Calculated properties

formula	symmetry	system	theory	remark	result
Mo3TlTe3	P63/m, hexagonal	-0.8% [0001] uniaxial strain	PBEsol	-	elastic strain energy 0.950 meV atom⁻¹; applied uniaxial stress (σ > 0 for tension) -1.476 GPa
ordered Mg0.25Zn0.75O	P3m1, trigonal	-2% [0001] uniaxial strain	rigid-ion Morse (force field)	-	elastic strain energy 1.060 meV atom⁻¹; applied uniaxial stress (σ > 0 for tension) -1.326 GPa
InGa2P2As	Imm2	+2.4% uniaxial strain along [100], other dimensions held	PBE	-	elastic strain energy 5.045 meV atom⁻¹; applied uniaxial stress (σ > 0 for tension) 2.771 GPa
Tl4PbTe3	I4/mcm, tetragonal	+2.25% equibiaxial strain in (001), other strain components zero	PBEsol	-	elastic strain energy 6.255 meV atom⁻¹; half-trace of the in-plane stress tensor (compression negative) 1.590 GPa
InGa2AlSe4	P3m1, trigonal	(0001)-plane biaxial strain: +1%	PET-MAD-S 1.6+D3(BJ) (machine-learned potential)	-	elastic strain energy 1.741 meV atom⁻¹; half-trace of the in-plane stress tensor (compression negative) 1.075 GPa
SiGe	R3m	+1% biaxial strain in the (0001) plane	r2SCAN	-	elastic strain energy 2.700 meV atom⁻¹; half-trace of the in-plane stress tensor (compression negative) 1.990 GPa
RuPdGe2	P21, monoclinic	(001)-plane biaxial strain: +2.4%	PBE	-	elastic strain energy 7.028 meV atom⁻¹; half-trace of the in-plane stress tensor (compression negative) 2.845 GPa
Zn2STe	P3m1	-2.25% biaxial strain in the (11-20) plane	Stillinger-Weber (force field)	-	elastic strain energy 11.34 meV atom⁻¹; half-trace of the in-plane stress tensor (compression negative) -3.344 GPa
In3Al3N5P	P3m1, trigonal	(0001)-plane biaxial strain: -0.75%	PBEsol	-	elastic strain energy 1.329 meV atom⁻¹; half-trace of the in-plane stress tensor (compression negative) -1.804 GPa
Mo6RuNi	Pm-3, cubic	-4.5% [001] uniaxial strain	PET-OMat-S (machine-learned potential)	-	elastic strain energy 37.87 meV atom⁻¹; applied uniaxial stress (σ > 0 for tension) -20.53 GPa
Pb3HfNb2O9	Cmmm, orthorhombic	+2.4% equibiaxial strain in (001), other strain components zero	PBEsol	doubtful	elastic strain energy 19.53 meV atom⁻¹
Ga2AlP3	I-4m2, tetragonal	(001)-plane biaxial strain: -0.75%	PBEsol	-	elastic strain energy 1.056 meV atom⁻¹; half-trace of the in-plane stress tensor (compression negative) -1.046 GPa
Nb3W3C5	Cm	+0.8% biaxial strain in the (001) plane	SevenNet-l3i5 (machine-learned potential)	-	elastic strain energy 1.171 meV atom⁻¹; half-trace of the in-plane stress tensor (compression negative) 1.992 GPa
HfZrSi2O8	C222	-0.5% uniaxial strain along [100]	PBE	-	elastic strain energy 0.161 meV atom⁻¹; applied uniaxial stress (σ > 0 for tension) -0.892 GPa
cubic perovskite cesium calcium fluoride	-	(001)-plane biaxial strain: -1%	PBEsol	-	elastic strain energy 1.546 meV atom⁻¹; half-trace of the in-plane stress tensor (compression negative) -1.295 GPa
B2NSb	P3m1, trigonal	(0001)-plane biaxial strain: -1%	SevenNet-0 (machine-learned potential)	doubtful: it relaxed to a cell whose proportions differ from the given one's by over 8%	elastic strain energy 2.008 meV atom⁻¹; half-trace of the in-plane stress tensor (compression negative) -2.842 GPa
GeSi2O6	C2, monoclinic	(100)-plane biaxial strain: +1.5%	rigid-ion Morse (force field)	-	elastic strain energy 1.192 meV atom⁻¹; half-trace of the in-plane stress tensor (compression negative) 0.939 GPa
ordered NiGe0.25Si0.75	Pm, monoclinic	(001)-plane biaxial strain: +3%	PET-OMat-S (machine-learned potential)	-	elastic strain energy 14.49 meV atom⁻¹; half-trace of the in-plane stress tensor (compression negative) 5.889 GPa
Na3As-type rubidium arsenide	P63/mmc, hexagonal	(0001)-plane biaxial strain: +2%	MACE-MPA-0 (machine-learned potential)	-	elastic strain energy 2.867 meV atom⁻¹; half-trace of the in-plane stress tensor (compression negative) 0.509 GPa
MnFe2Co4Ni5	Pmmm, orthorhombic	+3.6% [001] uniaxial strain	PBEsol	doubtful	elastic strain energy 6.748 meV atom⁻¹
Nb6BiSb	Pm-3, cubic	(001)-plane biaxial strain: -1.5%	PBEsol	-	elastic strain energy 10.07 meV atom⁻¹; half-trace of the in-plane stress tensor (compression negative) -5.876 GPa
Ba2ZrTiO6	P4/mmm, tetragonal	+2% [110] uniaxial strain	WC	-	elastic strain energy 4.397 meV atom⁻¹; applied uniaxial stress (σ > 0 for tension) 5.097 GPa
Ta2WCN2	Amm2, orthorhombic	-1.5% [010] uniaxial strain	PET-OMAD-S (machine-learned potential)	-	elastic strain energy 3.209 meV atom⁻¹; applied uniaxial stress (σ > 0 for tension) -6.148 GPa
AgCuAl2	R3m, rhombohedral	(11-20)-plane biaxial strain: +1%	EAM (force field)	-	elastic strain energy 1.521 meV atom⁻¹; half-trace of the in-plane stress tensor (compression negative) 1.535 GPa
Ag2HfMoF12	Cmmm, orthorhombic	-2% [010] uniaxial strain	rev-vdW-DF2	-	elastic strain energy 0.479 meV atom⁻¹; applied uniaxial stress (σ > 0 for tension) -0.407 GPa
CdHg2ZnS4	Amm2, orthorhombic	(100)-plane biaxial strain: +3%	PBEsol	-	elastic strain energy 12.74 meV atom⁻¹; half-trace of the in-plane stress tensor (compression negative) 2.966 GPa
Sr2RuSnO6	I4/m, tetragonal	uniaxial [001] strain of +1.6%, laterally clamped	SevenNet-0 (machine-learned potential)	-	elastic strain energy 2.519 meV atom⁻¹; applied uniaxial stress (σ > 0 for tension) 3.676 GPa
In2GaAs3	I-4m2	-1.2% biaxial strain in the (001) plane	PBEsol	-	elastic strain energy 2.095 meV atom⁻¹; half-trace of the in-plane stress tensor (compression negative) -1.042 GPa
tantala	Cmmm, orthorhombic	-2% [010] uniaxial strain	PET-OMAD-S (machine-learned potential)	-	elastic strain energy 4.381 meV atom⁻¹; applied uniaxial stress (σ > 0 for tension) -5.154 GPa
In3Ga4P7	R3m	-4.5% biaxial strain in the (0001) plane	PBEsol	-	elastic strain energy 49.66 meV atom⁻¹; half-trace of the in-plane stress tensor (compression negative) -8.337 GPa
ordered Sc0.8In0.2N	C2/m, monoclinic	-1% [100] uniaxial strain	PBEsol	-	elastic strain energy 1.365 meV atom⁻¹; applied uniaxial stress (σ > 0 for tension) -3.672 GPa
MoSn2S6	R-3, rhombohedral	-1% [0001] uniaxial strain	rev-vdW-DF2	-	elastic strain energy 0.158 meV atom⁻¹; applied uniaxial stress (σ > 0 for tension) -0.254 GPa